| Formula | Symmetry | Theory | Magnitude of the valence-band spin splitting [meV] | Valence-band linear Rashba/Dresselhaus spin-splitting coefficient [eV Å] | Spin splitting of the conduction band [meV] | k-linear conduction-band spin-splitting coefficient [eV Å] |
|---|---|---|---|---|---|---|
| C$_{8}$H$_{15}$AlN$_{4}$O$_{8}$P$_{2}$ | No. 2 | r2SCAN with spin–orbit coupling | 0.00 | 0.00 | 0.00 | 0.00 |